DFT results

(100)-oriented TiN with 11.2 × 10¹⁴ oxygen atoms/cm² added to its bare surface, recoil ejection of O from the surface, 0.71 nm² slab at 0 K, outermost O with 2 bonds to substrate Ti, launched at 10.04 eV along the outward normal, single run by r2SCAN molecular dynamics → out-of-plane kinetic energy of the oxygen atom at 5.01 fs 8.62 eV, out-of-plane kinetic energy of the oxygen atom at 10.73 fs 5.71 eV, out-of-plane kinetic energy of the oxygen atom at 16.65 fs 3.65 eV, out-of-plane kinetic energy of the oxygen atom at 25.47 fs 2.26 eV, out-of-plane kinetic energy of the oxygen atom at 36.48 fs 1.35 eV, out-of-plane kinetic energy of the oxygen atom at 49.93 fs 0.88 eV
rearranged form of fluorinated β-Ga2O3(010), with terminal F and bridging F, recoil ejection of O from the surface, kick 50° from the outward normal at a random open azimuth to the O atom, which has 3 O-Ga bonds to the surface and lies 1.75 Å below the highest atom, 1.37 nm² cell at 0 K, one trajectory after a recoil of 12.45 eV by r2SCAN molecular dynamics → out-of-plane kinetic energy of the oxygen atom at 82.7 fs 0.60 eV
α-phase MoO3(010), bare, recoil ejection of O from the surface, 1.29 nm² slab at 0 K, O launched at 10.34 eV along the outward normal from 1.95 Å below the top atom, 2 bonds to substrate Mo, single run by r2SCAN molecular dynamics → out-of-plane kinetic energy of the oxygen atom at 4.88 fs 9.60 eV, out-of-plane kinetic energy of the oxygen atom at 10.13 fs 7.41 eV, out-of-plane kinetic energy of the oxygen atom at 15.29 fs 4.79 eV, out-of-plane kinetic energy of the oxygen atom at 22.89 fs 3.30 eV, out-of-plane kinetic energy of the oxygen atom at 32.34 fs 1.93 eV, out-of-plane kinetic energy of the oxygen atom at 44.76 fs 1.00 eV
fluorinated (-111)-oriented surface of monoclinic-phase HfO2 with fluorine at 18.3 atoms per square nanometre, recoil ejection of O from the surface, one run with a 14.48 eV kick on the O atom 1.84 Å under the highest atom, 3-fold O-Hf bonded to the surface, 50° from the outward normal at a random open azimuth, 1.31 nm² surface cell at 0 K by r2SCAN molecular dynamics → out-of-plane kinetic energy of the oxygen atom at 70.88 fs 1.00 eV, out-of-plane kinetic energy of the oxygen atom at 85.28 fs 0.98 eV